B3LYP-D4/C-PCM with no outer waters run on aqueous-phase [MoO(HO2)(O2)2(H2O)]−, roughly pentagonal bipyramidal, singlet, ligand bound by 5 O, protonated at O; ligand, in any protonation state: peroxide finished: shortest Mo–O bond distance to the ligand = 1.946 Å, longest bond length from Mo to the ligand's O = 1.999 Å, molybdenum–oxo bond distance = 1.687 Å, r(Mo–O_water) = 2.554 Å
B3LYP-D4/C-PCM with no outer waters run on aqueous [MoO3(H3SiO4)2(H2O)]²⁻ ion, distorted octahedral, singlet, ligand bound by 2 O, protonated at O ×6; ligand, in any protonation state: silicate finished: shortest Mo–O bond distance to the ligand = 2.096 Å, longest bond length from Mo to the ligand's O = 2.246 Å, shortest bond length from Mo to oxo = 1.744 Å, longest bond length from Mo to oxo = 1.770 Å, r(Mo–O_water) = 2.448 Å